First-principles data

15R-ZnS, initialized in form 2 of R3m; r2SCAN (remark: doubtful: it includes the strain energy of another functional's geometry); total energy with respect to the R3m structure (form 1) 0.27 meV atom⁻¹